First-principles data

pyrochlore Mn2Tl2O7
functional: r²SCAN
atomic volume: 11.1 A^3/atom

MgNa2Br2Cl2 (#55)
functional: r2SCAN+rVV10
atomic volume: 23.9 A^3/atom

Pa15HfN16 (Im-3m)
functional: r²SCAN
atomic volume: 14.9 A^3/atom

Al2Te2Se (Imm2)
functional: r²SCAN
atomic volume: 30.6 A^3/atom